Computed values

[r2SCAN+U] (110)-oriented CoNiCa2Si4O12 surface (C2): cation-site NH3 adsorption energy = -1.27 eV
[r2SCAN+rVV10] Bi2La3Se (P-3m1): shear modulus = 33 GPa, elastic modulus (E) = 84 GPa
[DFT-LDA] Ti15MnSi16 (Cm): incompressibility = 161 GPa
[r2SCAN meta-GGA] Hf3YN4 (C2/m), neutral vacancy on the N sublattice (V_N), N-rich: defect formation enthalpy ΔHf = 3.87 eV
[r2SCAN meta-GGA] Al20Cr2Pr (Fd-3m): E_form = -0.14 eV/atom
[r2SCANh] BeCu2GeS4 (I-4): cell volume per atom = 17.1 A^3/atom
[HSE06 hybrid DFT] HfCaN2 (R-3m): calculated smallest valence-to-conduction band separation at the same k-point = 2.33 eV, calculated Eg^SOC = 1.40 eV
[r2SCAN+rVV10] (001)-oriented Sr3Si2As4 surface (C2/c): ionisation energy = 4.35 eV
[r2SCAN meta-GGA] (001)-oriented Ta2TiZnO8 surface (P2): surface energy = 1.80 J m-2
[r2SCAN meta-GGA] Fe3ScSi2 (P6/mmm): E_form = -0.47 eV/atom
[r2SCAN+rVV10] NbBi24As7S48 (P1): shear modulus = 11 GPa, elastic modulus (E) = 29 GPa
[QSGW with the vertex] LaAsTe (Pnma): Eg (QSGW with vertex corrections) = 0.54 eV, vertex-corrected QSGW direct band gap = 0.58 eV